First-principles data

amorphous InGaZnO4 (cooled at 3 K/ps), O atom (bonded to 1 In, 2 Ga and 1 Zn; to 1 In and 2 Ga without the defect; 2.45 Å from the defect) at interstitial H (charge -1; as H on metal; nearest metals In at 1.8 Å, Ga at 2.1 Å, Ga at 2.6 Å, Ga at 2.8 Å and Ga at 2.8 Å)
functional: r2SCAN
remark: such values missed their lab check; a learned potential made the glass; usually not the lowest form at this charge; includes a lasting rearrangement of the glass
quadrupole coupling C_Q of ¹⁷O: 2.81 MHz
field-gradient asymmetry η: 0.29